According to HSE12s, La<sub>3</sub>N<sub>2</sub>S (space group P-3m1, #164) has an average DOS within approximately ±0.4 eV of the Fermi level of 0.214 states/eV per atom.
According to AM05, substitutional Zn on the In site (next to 4 Sb) in In<sub>5</sub>P<sub>2</sub>AsSb<sub>2</sub> (space group F222, #22) (1/15 substitution) (remark: doubtful: it includes the strain energy of another functional's geometry) has a substitution energy of 0.24 eV.
At the DFT-PBEsol level, the (100) surface of Ti4CO5 (space group C2/m) (18.3 Å film) shows an average DOS within approximately ±0.2 eV of the Fermi level of 0.350 states/eV per atom.
According to r2SCAN-L, a neutral interstitial O atom in intermetallic TiNiAl<sub>2</sub> (space group P3m1, #156) (36-site supercell, all Δμ = 0 relative to the elemental phases) (remark: doubtful: it includes the strain energy of another functional's geometry) has an E<sub>form</sub> of -3.14 eV.
According to DFT-PBEsol, substitutional Ga on the Si site in tantalum manganese silicide TaMn<sub>2</sub>Si (space group Fm-3m, #225) (1/8 substitution) has a lattice parameter a of 5.821 Å, an average nearest-neighbor distance at the 8-coordinate dopant site of 2.556 Å and a volume change per atom of 0.667 %.
According to DFT (LDA), a neutral C interstitial in Si<sub>6</sub>C<sub>5</sub>Ge (space group C222, #21) (72-site supercell, all Δμ = 0 relative to the elemental phases) (remark: doubtful: it includes the strain energy of another functional's geometry) has an E<sub>form</sub> of 3.83 eV.
According to DD-r2SCANH, SrZrAs<sub>2</sub>O<sub>8</sub> (space group C2/m, #12) has a calculated widest band gap in the vicinity of the Fermi level of 7.154 eV and a calculated energy gap between occupied and unoccupied states of 7.154 eV.
At the HSE12s level, the (0 1 0) face of scandium zirconium nitride Sc<sub>4</sub>ZrN<sub>5</sub> (space group Immm, #71) (6.7 Å thick film) (remark: doubtful: it includes the strain energy of another functional's geometry) shows a γ<sub>surf</sub> of 1.52 J m-2.
At the DFT-PBEsol level, Al<sub>5</sub>P<sub>3</sub>Sb<sub>2</sub> (space group Imm2, #44) shows an atomic volume of 23.6 Å³/atom.
According to DFT-PBEsol, the (010) surface of Pb4SSe3 (space group C2/m) (4.3 Å film) has an E<sub>vac</sub> − E<sub>VBM</sub> of 4.82 eV.
According to DFT-PBEsol, the (1 0 0) face of potassium cadmium fluoride KCd<sub>2</sub>F<sub>5</sub> (space group Immm, #71) (7.0 Å thick film) has a γ<sub>surf</sub> of 0.39 J m-2.
According to PET-OMat-S (machine-learned potential), a neutral Ir monovacancy (11-fold site) in intermetallic Zr<sub>2</sub>Ir<sub>3</sub>In<sub>2</sub> (space group R-3m, #166) (28-site supercell, all Δμ = 0 relative to the elemental phases) has an E<sub>form</sub> of 1.97 eV.
At the DFT-PBEsol level, a neutral Co monovacancy (next to 11 Co and 1 Ta) in intermetallic TaCo<sub>8</sub> (space group I4/mmm, #139) (supercell of 27 atoms) shows an average DOS within approximately ±0.4 eV of the Fermi level of 1.200 states/eV per atom, a spin polarisation in the vicinity of the Fermi level of -54.51 %, a cell spin magnetic moment of 28.91 μ_B and a largest single-site spin moment (m<sub>max</sub>) of 1.493 μ_B.
According to DFT-r2SCAN, a neutral Sr antisite on the Ca site (next to 3 Ca, 1 Sr and 12 Zn) in intermetallic SrCa<sub>3</sub>Zn<sub>8</sub> (space group P3m1, #156) (supercell of 36 atoms) has an average DOS within approximately ±0.4 eV of the Fermi level of 0.438 states/eV per atom.
At the DFT-HSE06 level, the (0 0 1) face of intermetallic Pt<sub>2</sub>Cu (space group Pnma, #62) (8.1 Å thick film) (remark: doubtful: it includes the strain energy of another functional's geometry) shows a γ<sub>surf</sub> of 1.70 J m-2.
According to DFT-HSE06, the (1 0 1) face of Ag<sub>2</sub>TeI<sub>4</sub> (space group I4/m, #87) (11.0 Å thick film) has a CBM depth below vacuum of 3.70 eV.